Simulation summary

When the CdPb2SeTe2 (010) surface (Imm2, orthorhombic) (12.4 Å thin film) is calculated with LDA (remark: doubtful: it includes the strain energy of another functional's geometry), the surface energy is 0.2 J/m2.
We ran r2SCAN+SOC on the InAu4Sc2Mg (11-20) surface (R-3m, rhombohedral) (4.7 Å thin film) (remark: doubtful: it includes the strain energy of another functional's geometry) and found that its surface energy is 1.1 J/m2.
When the BaH4O2Br2 (001) surface (C2/c, monoclinic) (7.6 Å thin film) is calculated with r2SCAN+D3(BJ)-ATM, the surface energy is 0.3 J/m2.
When the (10-11) surface of PtCu6 (R-3m) (6.9 Å film) is calculated with PET-MAD-S 1.6 (machine-learned potential), the surface energy is 1.7 J/m2.
When the (11-20) surface of NaNdSe2 (R-3m) (4.2 Å film) is calculated with PBEsol, the surface energy is 0.6 J/m2.
When the MoW2TaP4 (11-20) surface (P-6m2, hexagonal) (6.5 Å thin film) is calculated with r2SCAN, the surface energy is 2.5 J/m2.
When the Ruddlesden-Popper ZrBa2O4 (100) surface (8.3 Å thin film) is calculated with PET-OMAD-S (machine-learned potential), the surface energy is 0.9 J/m2.
When the Sn3GaPt2Ca2 (010) surface (Cm, monoclinic) (8.7 Å thin film) is calculated with PBEsol, the surface energy is 1.0 J/m2.